First-principles data

Crystal; System; Theory; Remark; Electronic part (gas phase) of the Gibbs activation barrier at 25 °C [kJ mol⁻¹]; Contribution of implicit solvation to the free energy of activation at 25 °C [kJ mol⁻¹]; Zero-point energy contribution to the Gibbs free energy of activation at 25 °C [kJ mol⁻¹]; Thermal enthalpy correction to ΔG‡ (excluding ZPE) at 25 °C [kJ mol⁻¹]; -TΔS term in the Gibbs free energy barrier at 25 °C [kJ mol⁻¹]
H₃PO₄ attack on cluster-modeled low-k organosilicate (Si(OSiH₃)₂(CH₃)-OSiH₃) in water with Si-O bond rupture; associative pathway, 3 additional explicit waters, etchant concentration 1 mol/L; ωB97M-V/SMD//B3LYP-D4; this method missed its lab check; -29.6; 47.7; 4.6; -4.4; 69.8
Si–O bond cleavage by aqueous HF₂⁻ in the low-k organosilicate cluster model Si(OSiH₃)₂(CH₃)-OSiH₃; associative pathway, 3 additional explicit waters, etchant concentration 1 mol/L; ωB97M-V/SMD//B3LYP-D4; this method missed its lab check; -58.8; 51.4; 10.0; -1.1; 60.0
wet-chemical scission of the organosilicate low-k model compound SiF₃–CH₃ at its Si–C bond by OH⁻ plus N(CH₃)₄⁺ in aqueous medium; associative mechanism, 3 additional explicit waters, preformed etchant complex at 1 mol/L; ωB97M-V/SMD//B3LYP-D4; this method missed its lab check; 179.4; -35.1; -6.8; -5.9; 14.3
the aqueous cleavage of the Sc-O bond of Sc(OH)F(H2O)-OSc(OH)2(H2O) (a cluster model of Sc2O3) by water; 3 further explicit waters, in pure water, hydrolysis; ωB97M-V/SMD//B3LYP-D4; "this method missed its lab check; the metal has fewer neighbors than in many solids, so may react far more easily than its film; the metal may hold too few waters; ωB97M-V's barriers on metals are below measured ones; forms with a further bridge, which can be much lower, were left out"; 57.3; -5.7; -4.8; -1.9; 2.7